| crystal | space group | measured | method | result |
|---|---|---|---|---|
| beta-Sn3N4 | P63/m | Sn3N4 (γ, spinel, Fd-3m): shear modulus = 64 GPa (nanoindentation) | PET-OMat-S (machine-learned potential) | Hill-averaged shear modulus G_H 29.68 GPa; E_Hill 81.66 GPa; single-crystal elastic constant C11 148.2 GPa; single-crystal elastic constant C12 99.36 GPa; single-crystal elastic constant C13 64.47 GPa; single-crystal elastic constant C33 240.3 GPa |
| La₃Se₄Y | Pm3̄m, #221 | - | PET-OMAD-S (machine-learned potential) | Hill-averaged shear modulus G_H 18.78 GPa; E_Hill 51.33 GPa; maximum zone-centre vibrational frequency of the computational cell 187.9 cm⁻¹; alloy formation enthalpy from the Fm3̄m parent compounds LaSe and YSe 20.53 meV atom⁻¹; polycrystalline Poisson's ratio ν (Hill average) 0.366 |
| GeO₄Si | P2₁/c, #14 | - | MACE-MPA-0 (machine-learned potential) | Hill-averaged shear modulus G_H 164.9 GPa; E_Hill 403.5 GPa |
| AsLi₄Mg₄P₃ | P4̄3m, #215 | - | MACE-MPA-0 (machine-learned potential) | Hill-averaged shear modulus G_H 37.87 GPa; E_Hill 93.57 GPa; maximum zone-centre vibrational frequency of the computational cell 380.3 cm⁻¹; alloy formation enthalpy from the F4̄3m parent compounds LiMgP and LiMgAs 7.967 meV atom⁻¹; polycrystalline Poisson's ratio ν (Hill average) 0.235; longitudinal sound velocity v_l (polycrystalline) 7.053 km s⁻¹ |
| AsLiMnO₄ | I4̄, #82 | - | PET-OMat-S (machine-learned potential) | Hill-averaged shear modulus G_H 17.08 GPa; E_Hill 45.97 GPa; single-crystal elastic constant C11 67.94 GPa; single-crystal elastic constant C12 39.23 GPa; single-crystal elastic constant C13 44.51 GPa; single-crystal elastic constant C33 56.43 GPa |
| Bh CoPt | P-6m2 | CoPt (phase not stated): Young's modulus = 196.13 GPa (tempered after quenching, partly ordered) | MEAM (force field) | Hill-averaged shear modulus G_H 73.36 GPa; E_Hill 200.0 GPa; single-crystal elastic constant C11 373.2 GPa; single-crystal elastic constant C12 201.1 GPa; single-crystal elastic constant C13 175.3 GPa; single-crystal elastic constant C33 348.3 GPa |
| Sr2PbBaHF7 | Pm | - | SevenNet-0 (machine-learned potential) | Hill-averaged shear modulus G_H 23.62 GPa; E_Hill 61.33 GPa; maximum zone-centre vibrational frequency of the computational cell 1217 cm⁻¹; alloy formation enthalpy from the Amm2 parent compounds Sr₃BaHF₇ and Pb₃BaHF₇ -16.72 meV atom⁻¹; polycrystalline Poisson's ratio ν (Hill average) 0.298; longitudinal sound velocity v_l (polycrystalline) 4.045 km s⁻¹ |
| AlAs₃Ga₃In₂P₃ | P1, #1 | - | GFN1-xTB (tight binding) | Hill-averaged shear modulus G_H 29.17 GPa; E_Hill 76.26 GPa; maximum zone-centre vibrational frequency of the computational cell 396.8 cm⁻¹; polycrystalline Poisson's ratio ν (Hill average) 0.307; H_V (empirical estimate) 4.405 GPa; longitudinal sound velocity v_l (polycrystalline) 4.763 km s⁻¹ |
| La₃Si₈Sr | C222, #21 | - | MACE-MPA-0 (machine-learned potential) | Hill-averaged shear modulus G_H 36.60 GPa; E_Hill 94.06 GPa; maximum zone-centre vibrational frequency of the computational cell 365.0 cm⁻¹; alloy formation enthalpy from the I41/amd parent compounds SrSi₂ and LaSi₂ 15.81 meV atom⁻¹ |
| Al2SeS | P63mc | - | PET-OMAD-S+D3(BJ) (machine-learned potential) | Hill-averaged shear modulus G_H 21.97 GPa; E_Hill 55.15 GPa; single-crystal elastic constant C11 100.9 GPa; single-crystal elastic constant C12 31.18 GPa; single-crystal elastic constant C13 14.75 GPa; single-crystal elastic constant C33 45.88 GPa |
| Al₅In₂N₈Sc | P2/m, #10 | - | MACE-MPA-0 (machine-learned potential) | Hill-averaged shear modulus G_H 129.0 GPa; E_Hill 323.9 GPa; maximum zone-centre vibrational frequency of the computational cell 700.8 cm⁻¹; alloy formation enthalpy from the R3̄m parent compounds Sc₃InN₄ and Al₃InN₄ 28.48 meV atom⁻¹ |
| Mo₂NbTi | Imm2, #44 | - | PET-OMAD-S (machine-learned potential) | Hill-averaged shear modulus G_H 57.59 GPa; E_Hill 156.4 GPa; polycrystalline Poisson's ratio ν (Hill average) 0.358; longitudinal sound velocity v_l (polycrystalline) 5.467 km s⁻¹; polycrystalline shear wave velocity 2.574 km s⁻¹; Debye temperature from elastic constants 343.1 K |